Computed values

crystal & space group & system & theory & remark & result \\
\hline
Ni$_{9}$Al$_{2}$Ge & P$\bar{3}$m1 & (0001) facet, slab thickness = 18.3 Å & PBEsol & doubtful & electronic density of states near the Fermi level (within about 0.2 eV) 1.101 states/eV per atom; spin polarisation near the Fermi level -28.70 % \\
CoNiAl$_{2}$ & P2$_{1}$ & (001) facet, slab thickness = 13.7 Å & r2SCAN & - & electronic density of states near the Fermi level (within about 0.2 eV) 0.637 states/eV per atom \\
Ti$_{3}$CN$_{2}$ & Immm & (001) facet, slab thickness = 4.5 Å & PBE & - & electronic density of states near the Fermi level (within about 0.2 eV) 0.330 states/eV per atom \\
Re$_{2}$Ni$_{4}$GaAl & C2/m & (100) facet, slab thickness = 10.6 Å & PBEsol & - & electronic density of states near the Fermi level (within about 0.2 eV) 1.197 states/eV per atom \\